Calculated properties

Q: What does PBEsol give for Co₃Fe₂Ni₃ in Fmmm (ε_[010] = -1.5%, uniaxial)?
A: The density of states N(E) averaged over approximately E_F ± 0.2 eV is 0.855 states/eV per atom, the degree of spin polarisation around E_F is -58.42 %, the maximum local spin moment is 2.646 μ_B, the strain energy per atom is 1.235 meV atom⁻¹ and the uniaxial normal stress (compression negative) is -2.245 GPa.

Q: What does r²SCAN+rVV10 give for HfNbSi₄Ti₂ in Pmmm (+2% (001) biaxial strain)?
A: The density of states N(E) averaged over approximately E_F ± 0.2 eV is 0.533 states/eV per atom.

Task: estimate the PBE+D3(BJ) result for a two-dimensional structure of Mo₃SnTe₈.
Answer: density of states N(E) averaged over approximately E_F ± 0.2 eV 0.447 states/eV per atom

Q: What does PBEsol give for TaN in P63/mmc (-1.5% biaxial strain in the (0001) plane)?
A: The density of states N(E) averaged over approximately E_F ± 0.2 eV is 0.220 states/eV per atom, the average Fermi velocity is 5.257 10⁵ m/s, the strain energy per atom is 12.31 meV atom⁻¹ and the average in-plane normal stress (+ tensile, − compressive) is -12.62 GPa.

Q: What does PBE give for Ni₂PtRuSi₄ in Pm?
A: The density of states N(E) averaged over approximately E_F ± 0.2 eV is 0.302 states/eV per atom.

Task: estimate the PBE+D3(BJ) result for Se₂V in P3̄m1 (remark: not the ground state).
Answer: density of states N(E) averaged over approximately E_F ± 0.2 eV 0.630 states/eV per atom, average Fermi velocity 3.393 10⁵ m/s, degree of spin polarisation around E_F -0.61 %, G_Hill 34.96 GPa, VRH-averaged elastic modulus E 81.29 GPa and elastic modulus C11 132.7 GPa

Q: What does r2SCAN give for a two-dimensional structure of MoS₄Ta (biaxially strained in plane by +3%)?
A: The density of states N(E) averaged over approximately E_F ± 0.2 eV is 0.353 states/eV per atom.

Q: What does r2SCAN give for a sheet of SnTiS2Se2?
A: The density of states N(E) averaged over approximately E_F ± 0.2 eV is 0.187 states/eV per atom.

Task: estimate the PW91 result for ordered CdSe₀.₅Te₀.₅ in R3̄m.
Answer: density of states N(E) averaged over approximately E_F ± 0.2 eV 0.322 states/eV per atom and average Fermi velocity 4.392 10⁵ m/s

Task: estimate the PBEsol result for CoCuNi₂ in P2/m (-3.6% (010) biaxial strain).
Answer: density of states N(E) averaged over approximately E_F ± 0.2 eV 1.287 states/eV per atom, average Fermi velocity 2.359 10⁵ m/s, degree of spin polarisation around E_F -72.70 %, maximum local spin moment 1.661 μ_B and strain energy per atom 40.48 meV atom⁻¹

Task: estimate the PBE result for RuCo7 in Amm2 (+2% uniaxial strain along [010]).
Answer: density of states N(E) averaged over approximately E_F ± 0.2 eV 1.089 states/eV per atom, degree of spin polarisation around E_F -41.12 %, maximum local spin moment 1.678 μ_B, strain energy per atom 4.274 meV atom⁻¹ and uniaxial normal stress (compression negative) 6.249 GPa

Task: estimate the PBEsol result for Cl₂Fe in R3̄m (+1.5% (0001) biaxial strain).
Answer: density of states N(E) averaged over approximately E_F ± 0.2 eV 0.818 states/eV per atom, average Fermi velocity 1.487 10⁵ m/s, degree of spin polarisation around E_F -100 % and maximum local spin moment 3.428 μ_B
Experimentally, unstrained Cl2Fe (hexagonal, R-3m) has an ordered moment of 4.4 μB (for Fe, neutron diffraction).

Task: estimate the PBE result for CsCl-type LaZn in Pm-3m.
Answer: density of states N(E) averaged over approximately E_F ± 0.2 eV 1.068 states/eV per atom and average Fermi velocity 3.963 10⁵ m/s

Q: What does PBE give for BaO₆Ru₂Sr in Imm2 (-0.8% (001) biaxial strain)?
A: The density of states N(E) averaged over approximately E_F ± 0.2 eV is 0.388 states/eV per atom, the degree of spin polarisation around E_F is -39.44 %, the maximum local spin moment is 1.326 μ_B, the strain energy per atom is 1.604 meV atom⁻¹ and the average in-plane normal stress (+ tensile, − compressive) is -2.269 GPa.

Q: What does LDA give for Mn₃Sn₂V₃ in Pm (under 2.5 GPa pressure) (remark: doubtful)?
A: The density of states N(E) averaged over approximately E_F ± 0.2 eV is 0.793 states/eV per atom, the degree of spin polarisation around E_F is 9.41 % and the maximum local spin moment is 1.947 μ_B.

Task: estimate the r2SCAN result for a two-dimensional structure of GeS₄Sb₂ (lattice fixed to that of GeSb₂Se₄) (remark: doubtful).
Answer: density of states N(E) averaged over approximately E_F ± 0.2 eV 0.110 states/eV per atom

Task: estimate the PBEsol result for MoS₄Ti in P6̄m2 (remark: doubtful).
Answer: density of states N(E) averaged over approximately E_F ± 0.2 eV 0.192 states/eV per atom

Q: What does PBE give for S in C2/m?
A: The density of states N(E) averaged over approximately E_F ± 0.2 eV is 0.286 states/eV per atom and the average Fermi velocity is 5.475 10⁵ m/s.

Q: What does LDA give for CNZr₂ in P4/mmm?
A: The density of states N(E) averaged over approximately E_F ± 0.2 eV is 0.247 states/eV per atom and the average Fermi velocity is 8.069 10⁵ m/s.

Task: estimate the PW91 result for CoPdGe2 in Pmn21.
Answer: density of states N(E) averaged over approximately E_F ± 0.2 eV 0.413 states/eV per atom

Q: What does r2SCAN give for Al₃Ta in I4/mmm?
A: The density of states N(E) averaged over approximately E_F ± 0.2 eV is 0.362 states/eV per atom.

Q: What does WC give for CoMnNi₆ in P4/mmm (ε_[001] = -1.5%, uniaxial)?
A: The density of states N(E) averaged over approximately E_F ± 0.2 eV is 1.147 states/eV per atom, the degree of spin polarisation around E_F is -66.15 % and the maximum local spin moment is 3.272 μ_B.

Task: estimate the PBE result for AlNi in R3̄m.
Answer: density of states N(E) averaged over approximately E_F ± 0.2 eV 0.393 states/eV per atom and average Fermi velocity 6.386 10⁵ m/s

Q: What does PBE give for Mn₂TlV in Fm3̄m (lattice fixed to that of VMn₂Al) (remark: doubtful)?
A: The density of states N(E) averaged over approximately E_F ± 0.2 eV is 0.786 states/eV per atom, the average Fermi velocity is 2.081 10⁵ m/s, the degree of spin polarisation around E_F is -75.85 % and the maximum local spin moment is 1.179 μ_B.